crystal	space group	system	method	remark	result
monoclinic ordered Ga0.8Al0.2P0.6As0.4	Cm	neutral Al-on-As antisite defect (AlAs) (next to 2 Al and 2 Ga), supercell size: 30 atoms	TASK	doubtful: the moment doesn't fit the electron count, so bands are partly filled on this k-mesh	calculated largest Eg near the Fermi energy 0.838 eV; calculated electronic gap between occupied and empty levels 0.000 eV
Y2C	Fd-3m	(001) surface, 12.8 Å film	MS0	-	near-Fermi-level density of states (DOS, window half-width ≈ 0.2 eV) 0.507 states/eV per atom